compound, symmetry, system, functional, remark, result
antipolar Pbca Hf0.5Zr0.5O2 (100) slab in vacuum (6 cation layers), -, "Miller indices referred to a 10.0 × 5.2 × 5.1 Å cell, alternating Hf and Zr planes, 1 HF adsorbed per 27 Å² cell on each surface", LDA on r2SCAN+rVV10 geometries, not checked against measurements; sensitive to the arrangement of H, magnitude of the vacuum-level offset between the two faces 0.02 eV
amorphous oxide with a metal composition of In:Ga:Zn = 10:1:1, -, "In atom (bonded to 6 O at 2.14 to 2.39 Å), pristine structure from quench run 5", LAK on r2SCAN geometries, "such values missed their lab check, which had only other elements; a learned potential made the glass", C_Q(¹¹⁵In) -113 MHz
amorphous-phase Sc2O3, -, "one triplet O2 molecule, at one cell's bottleneck, in a ring of 4 Sc and 4 O atoms, centred 1.84 Å from the nearest atom of the undisturbed glass, closest contact O to O 2.08 Å", PBE0-D3(BJ) on r2SCAN+rVV10 geometries, "not checked against measurements; a learned potential made the glass; bonds of the glass change; the search can miss sites where the gas takes an electron or reacts; for the intact gas, which may also react with the glass; the gas is partly an ion, which semilocal DFT favours; some of the gas's spin passes to the glass; a lower path may be missing", "Ea for permeation (highest transition state on the easiest route through the glass vs. the free gas) 4.80 eV; bottleneck energy of the easiest diffusion path through the glass, relative to the most stable site 2.76 eV"
InAl3P4, P-43m, "Ru on In's site, an ordered alloy", HSE, a charge may not be stable, lower end of the stable charge-state range -2 e
amorphous InGaZnO4 with 6.9 OH per nm², -, "band of the rock of CH3 bonded to C (mixed with the skeletal bend at Al bonded to C and three O; the 4th highest in wavenumber of 4 such; one mode per cell) at the reacting site before the step O-AlMe(OiPr)* + H2O → O-Al(OH)(OiPr)* + CH4 (earlier: AlMe2(OiPr) monomer binds at O-H and loses Me as CH4), 1.2 nm² cell", GGA-PBEsol, "such values missed their lab check in r2SCAN+rVV10; one small patch, and a learned potential made the glass", vibrational frequency in the harmonic approximation 436 cm-1
addition reaction RuOF4 + HI → Ru(OH)F4I in the gas phase, -, -, ωB97X-D3(BJ), spin-contaminated, Hirshfeld charge on Ru in the product 0.83 e
Ga2O3 with an amorphous structure, -, "Ga atom (bonded to 6 O; 2.85 Å from the defect) at interstitial H (charge -1; as H on metal; nearest metals Ga at 1.6 Å, Ga at 1.8 Å, Ga at 2.8 Å, Ga at 2.8 Å and Ga at 3.0 Å)", HSE06 on r2SCAN geometries, such values missed their lab check; a learned potential made the glass; usually not the lowest form at this charge; includes a lasting rearrangement of the glass, ⁷¹Ga quadrupolar coupling constant C_Q 14.4 MHz
rhombohedral YOF, R-3m, Rh on Y's site, G₀W₀@r2SCAN + r2SCAN relaxation energies, less sure for a partly filled d or f shell; an unsure finite-size correction; the carriers may be the host's own; a charge may not be stable; the host's gap may be too narrow; not converged with the cell's size; not checked against measurements, trap level Et − Ev (-3/-4) 6.57 eV
aqueous [Fe(C6H4O2)3]³⁻, -, "octahedral, sextet, ligand bound by 6 phenolic O; ligand, in any protonation state: catecholate", ωB97M-V/SMD//B3LYP-D4 with no outer waters, -, Fe partial atomic charge (IAO) 1.83 e; mean intrinsic atomic orbital charge per catecholate ligand -1.61 e; integrated spin density on Fe 4.26
"La2O3(0001) (hexagonal, bare surface)", -, "reaction La(CH3COO)3* + 3 H* (on O) → La vacancy holding 3 H + La(CH3COO)3(g) at a top La atom (originally bonded to 6 O), surface unit cell of 1.20 nm²", r2SCAN+rVV10, not checked against measurements; a state may be metastable, energy required for desorption of the etch product 4.96 eV
individual Ni adatom at the Mg(0001) B-step with triangular microfacets, -, -, transition-state theory on PBEsol with r2SCAN+rVV10's prefactor, "the same calculation in r2SCAN+rVV10 missed its lab check on barriers; the adatom is metastable, as it's lower once it enters or rearranges the surface", jump rate per path over the step edge to the lower terrace at 25 °C 240 s⁻¹; jump rate per path over the step edge to the lower terrace at 100 °C 27000 s⁻¹; jump rate per path over the step edge to the lower terrace at 250 °C 5.7e+06 s⁻¹; jump rate per path over the step edge to the lower terrace at 400 °C 1.1e+08 s⁻¹
interstitial hydrogen near the HfO2/Ge(001) heterointerface, -, "3.8 Å into the amorphous HfO2 from interface 1, the upper (001) face of Ge against HfO2, bonded to 1 O at charge +1, bonded to 3 Hf at charge -1", TASK, one site in one model; shallow levels aren't counted; includes a wider rearrangement of the stack; its depth differs with its charge, thermodynamically stable charge state across the entire band gap of Ge 1 e